{"formula": "Ba2Zn3Ga5", "sg": "P-4m2, no. 115", "xc": "r²SCAN+rVV10", "heat of formation [eV per atom]": -0.43}
{"formula": "CaMo2O4", "sg": "I41/amd", "xc": "r²SCAN+U", "heat of formation [eV per atom]": -2.36}
{"formula": "Ca3CuFe12Ti16O48", "sg": "P1, no. 1", "xc": "r²SCAN+U", "heat of formation [eV per atom]": -2.69}
{"formula": "Ca16RuSi7O32", "sg": "P1", "xc": "r2SCAN meta-GGA", "heat of formation [eV per atom]": -3.17}
{"formula": "KV3O8", "sg": "P2_1/m, no. 11", "xc": "r2SCAN meta-GGA", "heat of formation [eV per atom]": -2.54}
{"formula": "Zr5TiN6", "sg": "C2/m, no. 12", "xc": "r2SCAN meta-GGA", "heat of formation [eV per atom]": -1.91}
{"formula": "Sr7CaCu16Si8Se32", "sg": "P1, no. 1", "xc": "r²SCANh", "heat of formation [eV per atom]": -0.90}
{"formula": "AgZnInTe3", "sg": "C2221", "xc": "HSE06+D3", "heat of formation [eV per atom]": -0.37}
{"formula": "Ba5Bi3O", "sg": "Pnma, no. 62", "xc": "r2SCAN meta-GGA", "heat of formation [eV per atom]": -1.52}
{"formula": "ordered MgSe0.8S0.2", "sg": "Cmc2_1, no. 36", "xc": "HSE06 hybrid DFT", "heat of formation [eV per atom]": -1.45}
{"formula": "Mn6BP", "sg": "C2, no. 5", "xc": "r2SCAN meta-GGA", "heat of formation [eV per atom]": -0.26}
{"formula": "V6IrAs", "sg": "Pm-3, no. 200", "xc": "r2SCAN meta-GGA", "heat of formation [eV per atom]": -0.49}
{"formula": "GeSi3O5", "sg": "Cmc2_1, no. 36", "xc": "HSE06 hybrid DFT", "heat of formation [eV per atom]": -1.40}
{"formula": "SrCdGeS4", "sg": "Ama2, no. 40", "xc": "r²SCAN+rVV10", "heat of formation [eV per atom]": -1.18}
{"formula": "Zr2TcAu", "sg": "P4/mmm", "xc": "r2SCAN meta-GGA", "heat of formation [eV per atom]": -0.55}
{"formula": "LaCuOS", "sg": "P4/nmm, no. 129", "xc": "r2SCAN meta-GGA", "heat of formation [eV per atom]": -2.27}
{"formula": "Ta2CoSi2", "sg": "C2/m, no. 12", "xc": "r2SCAN meta-GGA", "heat of formation [eV per atom]": -0.60}
{"formula": "Ti15WS32", "sg": "R-3m, no. 166", "xc": "r²SCANh", "heat of formation [eV per atom]": -1.45}
{"formula": "Ca8NiCoNb8O24", "sg": "P-1, no. 2", "case": "no spin", "xc": "r2SCAN meta-GGA", "heat of formation [eV per atom]": -2.77}
{"formula": "RhHf7Zr8O32", "sg": "P1, no. 1", "xc": "r2SCAN meta-GGA", "heat of formation [eV per atom]": -3.54}
{"formula": "Ag2Al3", "sg": "Immm", "xc": "r2SCAN meta-GGA", "heat of formation [eV per atom]": -0.01}
{"formula": "La27RuIr17", "sg": "P1, no. 1", "xc": "r2SCAN meta-GGA", "heat of formation [eV per atom]": -0.70}
{"formula": "RuNb15N16", "sg": "Cm, no. 8", "case": "no spin", "xc": "r2SCAN meta-GGA", "heat of formation [eV per atom]": -1.17}
{"formula": "Sc3S2", "sg": "R-3m, no. 166", "xc": "r2SCAN meta-GGA", "heat of formation [eV per atom]": -1.69}
{"formula": "CeRuGa2", "sg": "Cmcm", "xc": "r2SCAN meta-GGA", "heat of formation [eV per atom]": -0.66}
{"formula": "NdTaO4", "sg": "P2/c", "xc": "r2SCAN meta-GGA", "heat of formation [eV per atom]": -3.50}
{"formula": "Pu6HfO12", "sg": "R-3, no. 148", "xc": "r2SCAN meta-GGA", "heat of formation [eV per atom]": -3.58}
{"formula": "SrZn2O3", "sg": "Cmc2_1, no. 36", "xc": "HSE06 hybrid DFT", "heat of formation [eV per atom]": -1.94}
{"formula": "TaGe2", "sg": "P6222", "xc": "r2SCAN meta-GGA", "heat of formation [eV per atom]": -0.20}
{"formula": "Mn5Ge3", "sg": "P63/mcm", "xc": "r2SCAN meta-GGA", "heat of formation [eV per atom]": -0.19}
{"formula": "Li3UO4", "sg": "I4/mmm, no. 139", "xc": "r²SCAN+U", "heat of formation [eV per atom]": -2.82}
{"formula": "Ti48PS24", "sg": "P2/m, no. 10", "case": "no spin", "xc": "r2SCAN meta-GGA", "heat of formation [eV per atom]": -1.21}